First-principles data

Task: estimate the DFT (r2SCAN) result for GeSi9 (space group I-4).
Answer: ΔEf 0.00 eV per atom

Task: estimate the DFT (r2SCAN) result for La2AsF2 (space group P-3m1).
Answer: ΔEf -3.09 eV per atom

Q: What does DFT (r2SCAN) give for LaCuGe (space group P63/mmc)?
A: The ΔEf is -0.74 eV per atom.

Task: estimate the DFT (r2SCAN) result for cesium actinium fluoride (Cs2AcF5) (space group Pnma).
Answer: ΔEf -3.72 eV per atom